vacant O site with NH introduced, near the interface of amorphous HfO₂ on amorphous In₂O₃, d_int = 1.3 Å (in a-In₂O₃, from interface #1) | HISS (remark: one site in one model; shallow levels aren't counted; the passivant doesn't stay bonded at the defect; includes a wider rearrangement of the stack) | stable charge state q at EF = EV (amorphous In₂O₃): 4 e | q at EF = E_CBM of amorphous In₂O₃: 0.00 e